Simulation summary

Within r2SCAN+D3(BJ)-ATM+SOC, neutral antisite Cd on the Te sublattice (CdTe) in Cd3ZnS2Te2 [Cmm2, No. 35] (32-atom supercell, elemental reference states) (remark: doubtful: it includes the strain energy of another functional's geometry) is found to have an E_f of 2.25 eV.